TASK run on rhombohedral C₆H₁₈Cr₂N₁₂ (R3̄, No. 148) finished: magnetic moment per atom = 0.16 μB per atom